Calculations on titanium substituting for gallium in ordered Ga0.875Al0.125As (space group F-43m) (ordered alloy, 24g Wyckoff site, 4-fold As coordination, average bond length 2.46 Å) with r2SCAN with HSE06 band edges (remark: this method missed its lab check) yield a highest stable charge q of 1 e and a minimum stable charge q_min of -1 e. Calculations on manganese substituting for indium in InN with r2SCAN with HSE06 band edges (remark: a further charge may be stable; this method missed its lab check) yield a highest stable charge q of 2 e and a minimum stable charge q_min of 1 e. With hybrid DFT (HSE06), we obtain for interstitial Li in zinc-blende AlP (space group F-43m) (remark: a lower state may be missing; this method missed its lab check) a highest stable charge q of 1 e and a minimum stable charge q_min of 0.00 e. With DD-RSH-CAM, we obtain for carbon substituting for aluminum in ordered AlSb0.125As0.875 (space group F-43m) (ordered alloy, 16e site, first shell of 3 As and 1 Sb atoms, mean neighbour distance 2.49 Å) (remark: this method missed its lab check) a highest stable charge q of 1 e and a minimum stable charge q_min of -1 e. With hybrid DFT (HSE06), we obtain for Cd on Al's site in In3AlAs4 (space group P-43m) (an ordered alloy) (remark: not checked against measurements) a highest stable charge q of 0.00 e and a minimum stable charge q_min of -1 e. Calculations on vanadium substituting for hafnium in 1T-HfS2 (space group P-3m1) with hybrid DFT (HSE06) (remark: this method missed its lab check) yield a highest stable charge q of 0.00 e. Calculations on iridium substituting for bismuth in Aurivillius-phase SrBi2Ta2O9 (space group Cmc2_1) with r2SCAN with HSE06 band edges (remark: the carriers may be the host's own; a charge may not be stable; a further charge may be stable) yield a highest stable charge q of 6 e. With hybrid DFT (HSE06), we obtain for an interstitial gold atom in ordered Hf0.5Zr0.5O2 (space group P-1) (ordered alloy) (remark: a further charge may be stable; a lower state may be missing; the carriers may be the host's own; this method missed its lab check) a highest stable charge q of 3 e. Calculations on selenium substituting for oxygen in Dy2O3 (space group Ia-3) with r2SCAN with HSE06 band edges (remark: a further charge may be stable; the carriers may be the host's own; a charge may not be stable) yield a highest stable charge q of 6 e. With DD-RSH-CAM, we obtain for interstitial Ru in Ge4SeS3 (space group P-1) (an ordered alloy) (remark: a lower state may be missing; this method missed its lab check) a highest stable charge q of 2 e and a minimum stable charge q_min of -2 e. With DD-RSH-CAM, we obtain for an interstitial oxygen atom in orthorhombic Sb2S3 (remark: a lower state may be missing; a further charge may be stable; this method missed its lab check) a highest stable charge q of 4 e and a minimum stable charge q_min of -2 e. With hybrid DFT (HSE06), we obtain for I on Se's site in Ge4Se3S (space group P-1) (an ordered alloy, on the 2i site with 3 Ge neighbours at a mean 2.57 Å) (remark: this method missed its lab check) a highest stable charge q of 1 e and a minimum stable charge q_min of -1 e. Calculations on iridium substituting for lead in clausthalite (PbSe) with r2SCAN+rVV10 with HSE06 band edges (remark: this method missed its lab check) yield a highest stable charge q of 1 e and a minimum stable charge q_min of 0.00 e. With hybrid DFT (HSE06), we obtain for silicon substituting for gallium in ordered Ga0.5Al0.5Sb (space group P-4m2) (ordered alloy) (remark: this method missed its lab check) a highest stable charge q of 1 e and a minimum stable charge q_min of 0.00 e. With hybrid DFT (HSE06), we obtain for chromium substituting for zirconium in orthorhombic PbZrO3 (remark: a charge may not be stable; a further charge may be stable; this method missed its lab check) a highest stable charge q of 2 e and a minimum stable charge q_min of -4 e. Calculations on Se-site CH3 substitutional in a freestanding trigonal-prismatic (2H) MoSe2 monolayer with hybrid DFT (HSE06) yield a highest accessible stable charge state q of 1 e and a most negative thermodynamically stable charge of -1 e.